Computed values

β-phase Si₃N₄ (0001) surface with areal densities of 6.0 NH₂/nm² and 6.0 NH/nm², band of the antisymmetric Si-N stretch of NH bonded to two Si (mixed with the bend of NH bonded to two Si; one mode per cell) at the reacting site after the step N-H* + MoF6 → N-MoF5* + HF, 1.5 nm² cell by rev-vdW-DF2 (remark: such values missed their lab check in r2SCAN+rVV10; the product may have lower forms; less sure, as it couples to atoms that were held) → harmonic wavenumber 916 cm-1
amorphous 2:1:2 indium-gallium-zinc oxide, O atom (of a hydroxyl; neighbours Zn at 1.91 Å (which has 4 O), Zn at 2.03 Å (4 O), In at 2.28 Å (6 O); H at 1.017 Å; 1.02 Å from the defect) at interstitial H (charge -1; as a hydroxyl; nearest metals Zn at 2.4 Å, In at 2.5 Å, Zn at 2.7 Å, Zn at 2.7 Å and In at 2.9 Å) by DFT (r2SCAN) (remark: such values missed their lab check; a learned potential made the glass; metals trap two of the electrons, and in HSE06 such forms are almost never as stable as charge +1; includes a lasting rearrangement of the glass) → quadrupole coupling C_Q of ¹⁷O -4.50 MHz, field-gradient asymmetry η 0.86
otherwise H-covered GaN(0001), reaction OH* + H* → H2O(g) (recombinative desorption) at two neighbouring top atoms (Ga-OH and Ga-H), H on three top atoms in four, 1.05 nm² cell by r2SCAN+rVV10 → Bader charge of the reacting H atom at the transition state 0.31 e, Bader charge of the reacting O atom at the transition state -1.18 e
gas-phase reaction Ru(EtCp)Et(CO)2 + NH3 → Ru(EtCp)(NH2)(CO)2 + C2H6 by r2SCAN-D4//PBE0-D3(BJ) (remark: not checked against measurements) → reaction enthalpy at 298 K 8.0 kJ/mol
Al(C2H5)2Cp adsorbed on Al-terminated RuAl(100) by r2SCAN+rVV10//rev-vdW-DF2 (remark: the same calculation in rev-vdW-DF2 missed its lab check) → formation energy (against Al(C2H5)2Cp(g)) -1.77 eV, formation energy (against Al(s), CH4(g) and H2(g)) 7.90 eV
(001)-oriented monoclinic HfO₂ between (001)-oriented Ti₃AlC electrodes, added N atom (bonded to 2 Al at 2.00 Å, 3 Ti at 2.14 to 2.27 Å and 1 Hf at 2.75 Å; 0.4 Å outside the electrode's outer plane) at interstitial N (0.4 Å outside the electrode's outer plane) in a stack by PBEsol ΔSCF on r2SCAN geometries (remark: atoms' shifts narrowly missed their lab check; one small model of the interface; the stack's own moments are left out; the oxide's binding energies are probably too high) → core-level N 1s binding energy (from the Fermi level, calibrated to one measured line) 397.39 eV
a-InGaZnO₄ containing one V_O (cooling rate = 270 K/ps), 168-atom sample no. 1 by r2SCAN + transition-state theory (remark: a learned potential made the glass; not checked against measurements; corrected for the glass's own relaxation) → log10 of the defect's diffusivity in cm²/s (at 100 °C, Fermi level at the conduction band minimum, with trapping at charge 0) -20.7, log10 of the defect's diffusivity in cm²/s (at 200 °C, Fermi level at the conduction band minimum, with trapping at charge 0) -16.6, log10 of the defect's diffusivity in cm²/s (at 300 °C, Fermi level at the conduction band minimum, with trapping at charge 0) -13.9, log10 of the defect's diffusivity in cm²/s (at 400 °C, Fermi level at the conduction band minimum, with trapping at charge 0) -12.0
bare Cu(111) slab, F atom (bonded to 3 Cu of the surface) of adsorbed atomic F, coverage 1.14 per nm² by r2SCAN on r2SCAN+rVV10 geometries → Bader charge of F (ground state) -0.72 e, Bader charge of F (with the core hole, counting its charge) -0.07 e, adsorbate's gain of Bader electrons with the core hole (which overstates the charge transfer) 0.35
fluorinated m-ZrO₂(-111) with 18.0 F/nm², reaction Zr* + 4 F* + 3 Sn(acac)2(g) → Zr vacancy + ZrF(acac)3(g) + 3 SnF(acac)(g) at a top Zr atom (originally bonded to already come out onto the surface, 6.4 Å from its site, and has 6 F), in a rebuilt form of the surface, 1.33 nm² cell by r2SCAN+rVV10 (remark: this method missed its lab check on which materials etch; the surface has many rebuilt forms, and lower ones may exist; the surface is metastable, as it has a lower form) → overall reaction energy per atom removed 1.64 eV
Sc-doped wurtzite AlN with Sc on 16.7% of cation sites, (0001) film at +3% biaxial strain, one quasi-random Al40Sc8N48 cell, uniform polarization reversal through the layered hexagonal structure by HSE06 on r2SCAN+rVV10 geometries (remark: not checked against measurements) → switching barrier 134.3 meV per formula unit
hydroxylated (0001) surface of α-Al₂O₃ with a bridging OH density of 15.3 nm⁻², surface Al atom (bonded to 5 O; 1.4 Å below the adsorbate-free surface's top heavy atom) beside intact adsorbed TaCl5, coverage 0.73 per nm² by r2SCAN+rVV10 (remark: a bond of the surface opens) → shortest bond length Al-O 1.78 Å, longest bond length Al-O 1.91 Å
amorphous SiOCN containing 11 atomic percent hydrogen (modeled as Si₄₀O₄₀N₁₈C₁₀H₁₄), one He atom by r2SCAN+rVV10 (remark: not checked against measurements; the glass is a bond-switching model) → solution energy at the lowest site (from the free gas, negative if bound, median over 5 cells) -0.04 eV, solution energy at the lowest site with zero-point energy (from the free gas, negative if bound, median over 5 cells) -0.03 eV
clean Si0.5Ge0.5(001)-2×1, strained to the lattice of Si (−2.0%), reaction Si2H6(g) → Si2H5* + H* (dissociative adsorption) at the two atoms of one dimer (bare Ge and bare Ge), 2.36 nm² cell by RPBE//r2SCAN+rVV10 (remark: r2SCAN+rVV10 missed its lab check on barriers; one random arrangement of the alloy) → activation barrier (from the adsorbed state) 0.60 eV, transition-state energy (relative to the separated reactants) 0.80 eV, reverse barrier 1.54 eV, overall barrier (largest rise from any state to a later one) 0.80 eV
hydroxylated β-Ga2O3(010), with 5.8 terminal OH and 5.8 bridging OH per nm², band of the O-H stretch of hydrogen-bonded OH bonded to two Ga (the 4th highest in wavenumber of 4 such; 2 modes per cell), 1.4 nm² cell by DFT (PBEsol) (remark: not checked against measurements) → infrared intensity (per cell, field normal to the surface) 270 km/mol
pristine monoclinic HfO₂(-111), O atom (bonded to N, and to Hf of the surface) of intact adsorbed N2O, coverage 0.76 per nm² by HSE06 ΔSCF on r2SCAN+rVV10 geometries (remark: not checked against measurements; less sure, as electrons probably drifted into a level that the hole pulls down) → core-level O 1s binding-energy shift (relative to O bonded to N in gaseous N2O) -0.57 eV
homogeneous gas reaction ZnCl₂ + SiCl₂ → Zn(SiCl₃)Cl (bond insertion) by ωB97X-D3(BJ) → Zn-Cl distance (broken bond, in the product) 3.61 Å, Zn-Cl Mayer bond order (broken bond, in the product) 0.04, Zn-Si distance (new bond in the product) 2.33 Å, Zn-Si Mayer bond order (new bond in the product) 0.90, Si-Cl distance (new bond in the product) 2.04 Å, Si-Cl Mayer bond order (new bond in the product) 1.19
isolated neutral Na–Sn atom pair, lowest electronic state found, head-on collision, by centre-of-mass energy by scalar-relativistic PBE0 (remark: not checked against measurements) → distance of closest approach (at 1 eV) 2.065 Å, distance of closest approach (at 3 eV) 1.875 Å, distance of closest approach (at 10 eV) 1.565 Å, distance of closest approach (at 30 eV) 1.272 Å, distance of closest approach (at 100 eV) 0.994 Å, distance of closest approach (at 300 eV) 0.748 Å
gas-phase reaction Ba(OEt)2 → Ba(OH)(OEt) + C2H4 by transition-state theory on CCSD(T)//PBE0-D3(BJ) (remark: not checked against measurements) → log10 of the high-pressure rate constant in s⁻¹ (200 °C) -14.1, log10 of the high-pressure rate constant in s⁻¹ (300 °C) -9.3, log10 of the high-pressure rate constant in s⁻¹ (400 °C) -5.9
charge-compensated Ba-doped tetragonal HfO₂ (P42/nmc) with Ba on 9.38% of cation sites and vacancies on 4.69% of O sites, stress-free, one quasi-random Hf29Ba3O61 cell by DFT (r2SCAN) (remark: not checked against measurements; the tetragonal cell is distorted, and is tetragonal only on average) → shortest edge of the pseudocubic cell 5.150 Å, middle edge of the pseudocubic cell 5.168 Å, longest edge of the pseudocubic cell 5.200 Å
gas-phase dissociative ionization e⁻ + IrH(chd) → IrH⁺ + chd + 2 e⁻, chd: 1,3-cyclohexadiene by PBE0-D3(BJ)//ωB97X-D3(BJ) (remark: not checked against measurements) → thermochemical threshold energy at 0 K 11.92 eV
wurtzite AlN with Be on 16.7% of the cation sites and Zr on 16.7% of the cation sites, stress-free, one quasi-random Al32Be8Zr8N48 cell by DFT (r2SCAN) → longitudinal sound speed along c at open circuit 9.08 km/s
Zn in place of one Si atom 3.1 Å below the Si-terminated PtSi(011) surface, axes b < a < c by RPBE on rescaled rev-vdW-DF2 geometries (remark: the same calculation in rev-vdW-DF2 missed its lab check on pure metals) → substitution energy (Zn taken from solid Zn, Si returned to solid Si) -0.01 eV, segregation energy (from the like site 5.1 Å deep, negative if this site is favored) 0.06 eV
surface reaction CCHCCHCO_ads → CHCCHC_ads + CO_ads over Ni(111) by r2SCAN+rVV10//rev-vdW-DF2 (remark: the same calculation in rev-vdW-DF2 missed its lab check) → activation barrier from the adsorbed reactant 0.92 eV
CHCHCC adsorbed on Mo(111) by rev-vdW-DF2 → net Bader charge on the adsorbate -2.13 e, work function change on adsorption (one adsorbate per 1.2 nm²) -0.11 eV, highest harmonic wavenumber of the adsorbate 3017 cm-1
reaction Co(iPr-dad)* → Co* + iPr-dad* on Co/Si-terminated CoSi(100), iPr-dad: 1,4-diisopropyl-1,4-diazabutadiene by r2SCAN+rVV10//rev-vdW-DF2 (remark: the same calculation in rev-vdW-DF2 missed its lab check; the energy of spin polarization is rev-vdW-DF2's; the barrier may be too low, as DFT didn't follow the whole path; a much lower path may exist; the slab's lower magnetic state isn't used) → activation barrier from the adsorbed reactant 2.03 eV
the gas-phase reaction Mg(NiPr2)2 → MgH(NiPr2) + iPrN=CMe2 by transition-state theory on ωB97M-V//PBE0-D3(BJ) (remark: not checked against measurements; the saddle lies below the separated products) → log10 of the high-pressure rate constant in s⁻¹ (200 °C) -0.4, log10 of the high-pressure rate constant in s⁻¹ (300 °C) 2.0, log10 of the high-pressure rate constant in s⁻¹ (400 °C) 3.7
Si, substitutional Pt, charge -1, spin 1/2, about C1 symmetry, nucleus: Si with 4 Si at 2.35 to 2.38 Å, 3.76 Å from the atom with the most spin by DD-PBE0 on HSE06 geometries (remark: not the lowest state that a search found; the ground state is unsure; rough, as it's sensitive to the k-mesh; the isotropic part lacks core polarization) → isotropic ²⁹Si hyperfine coupling a -24.9 MHz, axial ²⁹Si hyperfine coupling b (A∥ = a + 2b) -2.98 MHz
Ir-Ir contact between fcc (111) faces with interfacial S at 3.5 at/nm², listed from the bottom up, close-packed rows parallel, the two leads twinned by PBEsol + Landauer transport (remark: the same calculation in r2SCAN missed its lab check on sharp joins of pure metals; an idealized interface) → specific resistance 0.481 fΩ m², mean electron reflection probability 47.7 %, Landauer conductance per area 0.9917 ×10¹⁵ S/m²
uncovered (010) face of NiSi in the Pnma axis convention where b is the smallest lattice constant, etch step CF4(g) → CF3 (on 1 Ni) + F (on 1 Si) (CF4 breaking its C-F bond), 1.13 nm² cell by rev-vdW-DF2//r2SCAN+rVV10 (remark: not checked against measurements; the surface is metastable, as it has a lower form) → adsorption energy before reaction (negative if bound) -0.14 eV, reaction energy (from the separated reactants to the product) -1.56 eV
Cl substituting for Cu at the metastable Σ5 (310)[001] symmetric tilt grain boundary in θ-CuAl₂, one solute atom per 0.91 nm² by DFT (r2SCAN) (remark: not checked against measurements; a lower structure may exist; the solute relaxes over 1 Å off that site) → segregation energy from a substitutional site in bulk CuAl2 (negative if bound) (most stable site) -1.83 eV
Ta(NH₂)⁺ + Cl dissociation pathway of isolated TaCl(NH₂)⁺ by ωB97M-V//ωB97X-D3(BJ) (remark: not checked against measurements; a ground state's spin is unsure) → dissociation energy at 0 K 4.79 eV
amorphous 5:1:6 indium-gallium-zinc oxide, O atom (bonded to 4 Zn; 2.75 Å from the defect) at interstitial H (charge -1; as H on metal; nearest metals Zn at 1.7 Å, Zn at 1.8 Å, Zn at 2.7 Å, Zn at 3.1 Å and Zn at 3.2 Å) by LAK on r2SCAN geometries (remark: such values missed their lab check; a learned potential made the glass; usually not the lowest form at this charge) → quadrupole coupling C_Q of ¹⁷O 1.20 MHz